First-principles data

crystal & space group & case & functional & remark & surface energy [J/m2] \\
\hline
Ag2CuSn & P21/m, no. 11 & (010) surface, 9.1-Å-thick slab & optB86b-vdW & doubtful: it includes the strain energy of another functional's geometry & 0.87 \\
layered LiMoO2 & R-3m, no. 166 & (11-20) surface, 5.5-Å-thick slab & revPBE & doubtful: it includes the strain energy of another functional's geometry & 1.18 \\
PbSnSSe & R3m & (11-20) surface, 8.4 Å film & rVV10 & doubtful: it includes the strain energy of another functional's geometry & 0.41 \\
BaCu2Ga & R-3m & (11-20) surface, 4.3 Å film & DFT (PBE) & - & 0.72 \\